PBE run on rhombohedral Ga4C3 in R-3m, #166, neutral carbon vacancy defect (6-fold site), 28-atom supercell, Ga-rich conditions finished: E_f = 1.41 eV
PBE run on tetragonal SnPbTe2 in P4/nmm, #129, neutral tellurium vacancy defect (next to 5 Pb and 1 Sn), 32-atom supercell, referenced to the pure elements (remark: doubtful: it includes the strain energy of another functional's geometry) finished: E_f = 1.62 eV
SCAN run on C16 Al2Cu, neutral copper vacancy defect, 24-atom supercell, Cu-rich conditions (remark: doubtful: it includes the strain energy of another functional's geometry) finished: E_f = 1.37 eV
PET-OMat-S (machine-learned potential) run on tetragonal Zr4CuHg in P4/mmm, #123, neutral zirconium on the mercury site, 24-atom supercell, referenced to the pure elements finished: E_f = 0.79 eV